{"compound": "monoclinic CsFePaO₅", "space_group": "C2/c", "method": "r2SCAN+U", "Fe–O nearest-neighbor distance [angstrom]": 1.80, "Pa–O nearest-neighbor distance [angstrom]": 2.12, "Cs–O nearest-neighbor distance [angstrom]": 2.83}
{"compound": "C10H22O4SeSn2", "space_group": "P-1", "method": "r2SCAN+rVV10", "shear modulus [GPa]": 5.7, "Young's modulus E [GPa]": 14.8, "ν": 0.30, "D_calc [g/cc]": 2.26, "bulk modulus −V(∂P/∂V) [GPa]": 11.7, "universal elastic anisotropy index": 2.3}